Within r²SCAN, InGa4BP6 (P3m1) is found to have an orientationally averaged effective hole mass (harmonic average) of 0.293 m_0.

CrB-type scandium monosilicide (2.5 GPa) was studied in PBEsol, where its average volume per atom equals 17.2 Å3/atom.

chalcopyrite magnesium germanium phosphide ((100) plane strained biaxially by +2%) was studied in SevenNet-0 (machine-learned potential), where its strain energy per atom equals 3.730 meV atom⁻¹ and its average in-plane normal stress (+ tensile, − compressive) equals 1.312 GPa.

Ta2AuGa (Cmm2) was studied in PBEsol (remark: without LO-TO splitting), where its highest phonon wavenumber at q = 0 (without LO–TO splitting) equals 191 1/cm.

ZrZnSn2 (P4/mmm) was studied in PET-OMat-S (machine-learned potential), where its average volume per atom equals 21.5 Å3/atom.

Sr2Fe2OS2F2 (I4/mmm) was studied in r2SCAN+rVV10, where its calculated electronic band gap equals 0.00 eV.

NbNiSn (F-43m) was studied in PBEsol, where its intrinsic resistivity at 300 K equals 68.1 μΩ cm.

ordered Ga0.2Al0.8N (Imm2) was studied in PET-MAD-S 1.6 (machine-learned potential), where its compression modulus equals 194 GPa.